orthorhombic FeWSc [#74] by DFT (r2SCAN) -> net moment 0.00 μB/atom
tetragonal PdCoSc2 [#123] by DFT (r2SCAN) -> net moment 0.18 μB/atom
ThPa2Pu3P6 [C2/m] by DFT (r2SCAN) -> net moment 1.31 μB/atom
orthorhombic Ga8Rh2Eu [#55] by DFT (r2SCAN) -> net moment 0.00 μB/atom